{"compound": "Si2GeO6", "space_group": "C222, orthorhombic", "method": "revPBE", "remark": "doubtful: it includes the strain energy of another functional's geometry", "energy of mixing from SiO2 and GeO2 in the P6222 structure [meV/atom]": 10.22}